Computed values

Rb2AuCl (R-3m), (10-10) surface, 8.1 Å film by DFT (PBEsol) → γ_surf 0.24 J m⁻²
CrPd4Au4 (I4/mmm), (110) surface, 11.9 Å film by AM05 (remark: not the ground state; doubtful: it includes the strain energy of another functional's geometry) → γ_surf 1.51 J m⁻²
ordered K0.4Li0.6Br (C2/m), (010) surface plane, 8.4-Å-thick slab by MACE-MPA-0 (machine-learned potential) → γ_surf 0.17 J m⁻²
CdZn2S3 (Cmc21), (110) surface plane, 17.5-Å-thick slab by Stillinger-Weber (force field) (remark: doubtful: the cell isn't fully relaxed) → γ_surf 1.06 J m⁻²
LaLuO3 (P3m1), (11-20) surface, 5.6 Å film by DFT (PBEsol) → γ_surf 1.27 J m⁻²
In5Sn6 (C2/m), (100) surface, 9.1 Å film by DFT (r2SCAN) → γ_surf 0.44 J m⁻²
CrTl2NaCl6 (P-3m1), (10-10) surface plane, 17.9-Å-thick slab by CHGNet 0.3.0 (machine-learned potential) → γ_surf 0.04 J m⁻²
Ir2Si (Pnma), (100) surface plane, 13.1-Å-thick slab by PET-MAD-S 1.6 (machine-learned potential) → γ_surf 2.52 J m⁻²
LaIrIn2 (Cmcm), (010) surface, 10.2 Å film by hybrid DFT (HSE06) (remark: doubtful: it includes the strain energy of another functional's geometry) → γ_surf 0.94 J m⁻²
LuNiAl2 (Cmcm), (001) surface, 10.2 Å film by BLYP (remark: doubtful: it includes the strain energy of another functional's geometry) → γ_surf 1.37 J m⁻²
Ni2PtCoSi5 (P3m1), (11-20) surface plane, 7.5-Å-thick slab by hybrid DFT (HSE06) (remark: doubtful: it includes the strain energy of another functional's geometry) → γ_surf 1.55 J m⁻²
Rb2PBr5 (I4mm), (100) surface plane, 19.3-Å-thick slab by DFT (PBEsol) → γ_surf 0.10 J m⁻²
IrRuO4 (Cmmm), (010) surface plane, 12.6-Å-thick slab by DFT (r2SCAN) → γ_surf 1.57 J m⁻²
TiCoAgAl (P4mm), (110) surface, 12.1 Å film by SOGGA (remark: doubtful: it includes the strain energy of another functional's geometry) → γ_surf 1.75 J m⁻²
GaIn2La3 (P-3m1), (10-10) surface plane, 4.7-Å-thick slab by DFT (r2SCAN) → γ_surf 0.89 J m⁻²
Al2MgGeN4 (I-42m), (100) surface plane, 9.0-Å-thick slab by r²SCAN+SOC (remark: doubtful: it includes the strain energy of another functional's geometry) → γ_surf 3.83 J m⁻²
CuCoO3 (R-3), (11-20) surface plane, 4.8-Å-thick slab by CHGNet 0.3.0 (machine-learned potential) → γ_surf 0.44 J m⁻²
InCuPd4 (C2/m), (110) surface plane, 10.4-Å-thick slab by hybrid DFT (HSE06) (remark: doubtful: it includes the strain energy of another functional's geometry) → γ_surf 1.48 J m⁻²
LaCsTe2 (R-3m), (11-20) surface plane, 14.1-Å-thick slab by hybrid DFT (HSE06) → γ_surf 0.40 J m⁻²
Al3IrHf2 (P63/mmc), (10-10) surface plane, 13.5-Å-thick slab by DFT (LDA) (remark: doubtful: it includes the strain energy of another functional's geometry) → γ_surf 2.03 J m⁻²
Pd2MoGe3 (Pmc21), (010) surface plane, 9.3-Å-thick slab by PET-OMat-S (machine-learned potential) → γ_surf 1.82 J m⁻²
Si2CGe (C2), (100) surface plane, 17.2-Å-thick slab by DFT (PBEsol) → γ_surf 1.12 J m⁻²
TiTaC (P3m1), (11-20) surface, 6.1 Å film by DFT (r2SCAN) → γ_surf 3.21 J m⁻²
Ti6ZrGe4 (R-3m), (0001) surface plane, 14.0-Å-thick slab by DFT (r2SCAN) → γ_surf 1.83 J m⁻²